DFT results

La3AlO (Pm-3m, cubic), neutral H_i, 40-atom cell; r2SCAN; electronic DOS in a window of about ±0.4 eV centered on the Fermi energy: 0.653 states/eV per atom